Computed values

Q: What does HSE06 give for interstitial H near the interface of Si0.5Ge0.5 strained to Si(001) (1.4 Å into the Si from interface 1, bonded to 2 Si at charge +1, bonded to 1 Si at charge -1) (remark: one site in one model; a metastable level; this method missed its lab check)?
A: The +1/0 trap level above the Si0.5Ge0.5 valence band edge is 0.46 eV, the (+1/0) charge transition level below the CBM of Si0.5Ge0.5 is 0.28 eV, the +1/0 CTL with respect to the VBM of Si is 0.97 eV and the distance of the (+1/0) trap level below EC of Si is 0.16 eV.